Simulation summary

| formula | case | functional | remark | result |
|---|---|---|---|---|
| slab model of the monoclinic HfO₂ (100) surface (P21/c, free-standing, 12 cation layers) | clean surface | r2SCAN+rVV10 | not checked against measurements | mean bond length of O bound to 2 cations (at the surface) 1.97 Å; mean Bader charge of O bound to 2 cations (at the surface) -1.22 e; mean bond length of O bound to 4 cations (at the surface) 2.23 Å; mean Bader charge of O bound to 4 cations (at the surface) -1.38 e |
| unsupported (111) nanosheet comprising 5 cationic layers of orthorhombic Pca21-Hf₀.₅Zr₀.₅O₂ | spontaneous polarization along c, Hf/Zr/Hf/Zr plane sequence, 1 NH₂⁻/45 Å² added to the + face, 1 H⁺/45 Å² to the − face | r2SCAN+rVV10 | not checked against measurements | mean bond length of O bound to 2 cations (at the polarization's negative face) 2.00 Å; mean Bader charge of O bound to 2 cations (at the polarization's negative face) -1.27 e; mean bond length of O bound to 3 cations (at the polarization's negative face) 2.15 Å; mean Bader charge of O bound to 3 cations (at the polarization's negative face) -1.34 e; mean bond length of O bound to 4 cations (at the polarization's negative face) 2.18 Å; mean Bader charge of O bound to 4 cations (at the polarization's negative face) -1.33 e |
| unsupported (111) nanosheet comprising 5 cationic layers of orthorhombic Pca21-ZrO₂ | polar c axis, +1.5% in-plane biaxial strain, 1 OH⁻ on the P+ face and 1 H⁺ on the P− face per 47 Å² | r2SCAN+rVV10 | not checked against measurements | mean bond length of O bound to 2 cations (at the polarization's positive face) 2.06 Å; mean Bader charge of O bound to 2 cations (at the polarization's positive face) -1.30 e; mean bond length of O bound to 3 cations (at the polarization's positive face) 2.19 Å; mean Bader charge of O bound to 3 cations (at the polarization's positive face) -1.32 e; mean bond length of O bound to 4 cations (at the polarization's positive face) 2.22 Å; mean Bader charge of O bound to 4 cations (at the polarization's positive face) -1.35 e |